DFT results

| compound | space group | system | method | remark | CQ(²⁵Mg) [MHz] | spin density integrated over the atom's Voronoi cell [electrons] |
|---|---|---|---|---|---|---|
| MgO | Fm-3m | C_O, charge +2, spin 1, about C2v symmetry, nucleus: Mg with 6 O at 2.02 to 2.38 Å, 3.18 Å from the atom with the most spin, mean of 2 alike | PBEsol on HSE06 geometries | this charge is never the stable one | 6.58 | 0.009 |